cadmium zinc tungsten oxide (CdZnW2O8) (space group P2, monoclinic) (under uniaxial strain of +2.4% in the [100] direction) was studied in DFT-PBE (remark: doubtful), where its directionally averaged hole effective mass (harmonic mean) equals 2.215 m_0. Within DFT-PBEsol, Pb2HfTiO6 (space group R3m) is found to have a directionally averaged hole effective mass (harmonic mean) of 0.611 m_0 and a ΔE relative to Pmm2 of -0.04 meV/atom. yttrium lutetium oxide (Y3LuO6) (space group R3, rhombohedral) (+3.6% equibiaxial strain in (0001), other strain components zero) was studied in DFT-PBE, where its directionally averaged hole effective mass (harmonic mean) equals 1.334 m_0 and its mean biaxial stress (tension positive) equals 11.76 GPa. lithium tantalum niobium oxide (Li2TaNbO6) (space group R3, rhombohedral) was studied in TPSS, where its directionally averaged hole effective mass (harmonic mean) equals 1.911 m_0. Within DFT-PBEsol, O8Si3Sn (space group Immm, orthorhombic) is found to have a directionally averaged hole effective mass (harmonic mean) of 1.317 m_0, an isotropic shear modulus μ (Hill approximation) of 149.5 GPa, an aggregate Young's modulus Y (VRH) of 375.5 GPa, a ν (Hill average) of 0.256 and a longitudinal wave speed cL in a polycrystal of 9.430 km/s. strontium bismuth copper selenide (SrBiCuSe3) (space group Cmcm, orthorhombic) (lattice fixed to that of SrBiCuS3) was studied in DFT-PBE, where its directionally averaged hole effective mass (harmonic mean) equals 0.326 m_0. magnesium scandium hafnium oxide (MgSc2HfO6) (space group P-3m1, trigonal) was studied in mBJ (remark: doubtful), where its directionally averaged hole effective mass (harmonic mean) equals 3.040 m_0. GaAlAs2 (space group P3m1) (+4.5% biaxial strain in the (0001) plane, other dimensions held) was studied in DFT-PBEsol (remark: doubtful: the gap is so narrow that the bands may be inverted), where its directionally averaged hole effective mass (harmonic mean) equals 0.080 m_0.